First-principles data

formula; symmetry; system; functional; remark; result
C54 titanium disilicide; Fddd, no. 70; (0 0 1) face, 8.6 Å film; RPBE; doubtful: it includes the strain energy of another functional's geometry; E_surf 1.8 J/m2
2H-SiGe; -; In(Si), 12.5% In; DFT-LDA; -; "unit cell dimension a 3.899 Å; c 6.532 Å; average of the 4 shortest interatomic distances from the doping site 2.540 Å; change in average atomic volume 3.276 %"
C16 Zr₂Ni; I4/mcm, no. 140; -; r²SCAN; -; electronic DOS in a window of about ±0.4 eV centered on the Fermi energy 1.068 states/eV per atom
CoNi₂; C2/m, no. 12; -; PET-OMat-S (machine-learned potential); -; lowest q = 0 optical phonon frequency ν_opt (minus sign if imaginary) 116.1 1/cm
IrCuAl₂; -; (110)-oriented film, about 8 Å thick, with Ti for the outermost Al; GGA-PBE; -; "electronic DOS in a window of about ±0.2 eV centered on the Fermi energy 0.645 states/eV per atom; largest on-site spin moment 0.004 Bohr magnetons"
Al₅P₂As₃; Imm2, no. 44; v(As)[0] (site 2 of 2), 30-atom cell, from the pure elements; PBE+D3; doubtful: it includes the strain energy of another functional's geometry; formation energy E_f 4.0 eV
Mg3ZnO4; R-3m; -; GGA-PBE; -; "unit cell dimension a 3.022 Å; c 29.55 Å"
MgCdSi₂As₄; I4̄, no. 82; -; PBE+D3; -; "harmonic average of the effective mass of holes over crystal directions 0.198 m_e; enthalpy of mixing ΔH_mix from the I4̄2d end members MgSiAs₂ and CdSiAs₂ -1.197 meV/atom"
WRuO4; Cmmm; (100) surface, 6.8 Å film; PET-MAD-S 1.6 (machine-learned potential); -; E_surf 1.4 J/m2
Sn₃S₂Se₄; Cm, no. 8; -; PET-OMat-S+D3(BJ) (machine-learned potential); -; lowest q = 0 optical phonon frequency ν_opt (minus sign if imaginary) 57.29 1/cm
CsHgSb; P63/mmc; Te substituting for Sb, 1 in 8; PW91; doubtful: the moment doesn't fit the electron count, so bands are partly filled on this k-mesh; calculated highest occupied to lowest unoccupied eigenvalue gap 0.000 eV
SnGeBi₂Sb₂Te₈; -; 2D sheet; r²SCAN; doubtful: it includes the strain energy of another functional's geometry; heat of formation -0.2 eV atom⁻¹
Sc₂AlInN₄; Pmmm, no. 47; -; GGA-PBE; -; bulk modulus B 191 GPa
yttrium orthoaluminate; R3̄c, no. 167; (112̄0) face, 7.9 Å film; SevenNet-0 (machine-learned potential); -; E_surf 1.2 J/m2
Ti₂CO; R3̄m, no. 166; (101̄0) face, 4.3 Å film; GGA-PBEsol; -; E_surf 3.2 J/m2
Ga3AlO6; Cm; neutral Ga vacancy (site 3 of 3), 30-atom cell; GGA-PBE; -; "total spin moment per cell 3 Bohr magnetons; largest on-site spin moment 0.581 Bohr magnetons"
ZrTi2SnTe8; P2/m; -; PBE+D3(BJ); -; cell volume per atom 28 Å^3/atom
CaZn3Cu2; P6/mmm; -; revPBE; doubtful: it includes the strain energy of another functional's geometry; enthalpy of mixing ΔH_mix from the P6/mmm end members CaZn₅ and CaCu₅ -39.05 meV/atom
beta-ruthenium tetraphosphide; -; (0 0 1) face, 18.6 Å film; GGA-PBEsol; -; E_surf 1.7 J/m2
Pt₂SeTe₃; Cm, no. 8; (0 1 0) face, 8.0 Å film; r²SCAN; doubtful: it includes the strain energy of another functional's geometry; E_surf 0.8 J/m2
Si₂GeC; Cm, no. 8; -; GGA-PBEsol; -; shortest nearest-neighbor distance 1.898 Å
In₆N₅P; P3m1, no. 156; -; LDA+SOC; -; electronic DOS in a window of about ±0.4 eV centered on the Fermi energy 0.071 states/eV per atom
Bi2Te3; -; Si substituting for Bi in a sheet, 7.14% Si; GGA-PBE; -; "total spin moment per cell 0.984 Bohr magnetons; largest on-site spin moment 0.157 Bohr magnetons"
MgZn₅O₆; R3, no. 146; -; DFT-LDA; -; "calculated largest E_g near the Fermi energy 1.144 eV; calculated highest occupied to lowest unoccupied eigenvalue gap 1.144 eV"